Simulation summary

Calculations on In2O(PO4) (P-1) with r2SCAN yield a calculated density of 5.64 g/cm3, a ΔE vs. competing phases of -16 meV per atom and an atomization energy per atom of 4.90 eV atom⁻¹.
As measured, Mg2GeO4 (Fd-3m) has a density of 4.389 g/cm³ (spinel, single crystal, 298 K). Calculations on Mg2GeO4 (magnesium orthogermanate) (Fd-3m) with r2SCAN yield a calculated density of 4.39 g/cm3, a ΔE vs. competing phases of -18 meV per atom and an atomization energy per atom of 5.23 eV atom⁻¹.
Calculations on Na2MnGeO4 (Pc) with r2SCAN+U yield a calculated density of 3.56 g/cm3 and a ΔE vs. competing phases of -16 meV per atom.
Experiment gives Nb2C (P-3m1) a density of 7.85 g/cm³ (Mo2C type, x-ray). Calculations on Nb2C (diniobium carbide) (P-3m1) with r2SCAN+D4 yield a calculated density of 7.79 g/cm3, a ΔE vs. competing phases of 12 meV per atom and a density of states at the Fermi level of 0.28 per eV per atom.
Calculations on Ba8Bi4O3 (C2) with r2SCAN+rVV10 yield a calculated density of 6.22 g/cm3, a ΔE vs. competing phases of 86 meV per atom, an atomization energy per atom of 4.23 eV atom⁻¹ and a density of states at the Fermi level of 0.09 per eV per atom.
With r2SCAN+rVV10, we obtain for Ba3AsP2 (P-62m) a calculated density of 4.46 g/cm3, a ΔE vs. competing phases of 24 meV per atom and an atomization energy per atom of 4.06 eV atom⁻¹.
Calculations on TlNbCl6 (C2/c) with r2SCAN+rVV10 yield a calculated density of 4.12 g/cm3, a ΔE vs. competing phases of -45 meV per atom and an atomization energy per atom of 3.66 eV atom⁻¹.
With r2SCAN, we obtain for CaNb2N3 (P63/mcm) a calculated density of 6.52 g/cm3, a ΔE vs. competing phases of 15 meV per atom, an atomization energy per atom of 6.25 eV atom⁻¹ and a density of states at the Fermi level of 0.04 per eV per atom.
Experimentally, Li (Im-3m) has a density of 0.53 g/cm³. With optB86b-vdW, we obtain for 9R Li (R-3m) a calculated density of 0.57 g/cm3, a ΔE vs. competing phases of -1 meV per atom and a density of states at the Fermi level of 0.51 per eV per atom.
With r2SCAN, we obtain for AgIn(SeO4)2 (C2/m) a calculated density of 4.82 g/cm3, a ΔE vs. competing phases of 1 meV per atom and an atomization energy per atom of 3.64 eV atom⁻¹.
Calculations on TiNbCu (P4/nmm) with r2SCAN yield a calculated density of 7.32 g/cm3, a ΔE vs. competing phases of 20 meV per atom, an atomization energy per atom of 5.06 eV atom⁻¹ and a density of states at the Fermi level of 0.88 per eV per atom.
With r2SCAN+rVV10, we obtain for LiSn2Se3 (Immm) a calculated density of 5.61 g/cm3, a ΔE vs. competing phases of 25 meV per atom, an atomization energy per atom of 3.46 eV atom⁻¹ and a density of states at the Fermi level of 0.35 per eV per atom.
Calculations on ThMn4Al8 (I4/mmm) with r2SCAN yield a calculated density of 5.34 g/cm3, a ΔE vs. competing phases of -5 meV per atom, an atomization energy per atom of 4.01 eV atom⁻¹ and a density of states at the Fermi level of 0.44 per eV per atom.
Calculations on L21 Co2HfAl with r2SCAN yield a calculated density of 9.83 g/cm3, a ΔE vs. competing phases of -71 meV per atom, an atomization energy per atom of 5.42 eV atom⁻¹ and a density of states at the Fermi level of 0.23 per eV per atom.
Calculations on CaLaCr2O6 (Pmn21) with r2SCAN+U yield a calculated density of 5.64 g/cm3 and a ΔE vs. competing phases of 23 meV per atom.
Calculations on ZrTi2Bi (Cmcm) with r2SCAN+rVV10 yield a calculated density of 7.95 g/cm3, a ΔE vs. competing phases of -46 meV per atom, an atomization energy per atom of 4.93 eV atom⁻¹ and a density of states at the Fermi level of 0.53 per eV per atom.
Experimentally, La3Nb0.5Ga5.5O14 (alloy, langasite type, P321) has a density of 5.95 g/cm³ (single crystal, 298 K). With r2SCAN, we obtain for La6Ga11NbO28 (C2) a calculated density of 5.89 g/cm3, a ΔE vs. competing phases of 6 meV per atom and an atomization energy per atom of 5.79 eV atom⁻¹.
With r2SCAN+rVV10, we obtain for Ge2AsTe4 (C2/m) a calculated density of 6.19 g/cm3, a ΔE vs. competing phases of 80 meV per atom, an atomization energy per atom of 2.97 eV atom⁻¹ and a density of states at the Fermi level of 0.32 per eV per atom.
Calculations on NbMnPd6 (P4/mmm) with r2SCAN yield a calculated density of 10.77 g/cm3, a ΔE vs. competing phases of 48 meV per atom, an atomization energy per atom of 4.68 eV atom⁻¹ and a density of states at the Fermi level of 0.26 per eV per atom.
With r2SCAN, we obtain for NiPdTe (Pnma) a calculated density of 9.75 g/cm3, a ΔE vs. competing phases of 28 meV per atom, an atomization energy per atom of 3.91 eV atom⁻¹ and a density of states at the Fermi level of 0.48 per eV per atom.
With r2SCAN, we obtain for HfIrGe (Pnma) a calculated density of 14.93 g/cm3, a ΔE vs. competing phases of -79 meV per atom, an atomization energy per atom of 6.68 eV atom⁻¹ and a density of states at the Fermi level of 0.58 per eV per atom.
With r2SCAN, we obtain for HgGa4Sb4Te (R3m) a calculated density of 6.05 g/cm3, a ΔE vs. competing phases of 8 meV per atom and an atomization energy per atom of 2.65 eV atom⁻¹.
Calculations on Ba4TiSn3Si12O36 (P312) with r2SCAN yield a calculated density of 4.01 g/cm3, a ΔE vs. competing phases of 0 meV per atom and an atomization energy per atom of 6.20 eV atom⁻¹.
Calculations on ordered Hf0.75Ti0.25C (Pm-3m) with r2SCAN yield a calculated density of 10.95 g/cm3, a ΔE vs. competing phases of 47 meV per atom, an atomization energy per atom of 7.79 eV atom⁻¹ and a density of states at the Fermi level of 0.12 per eV per atom.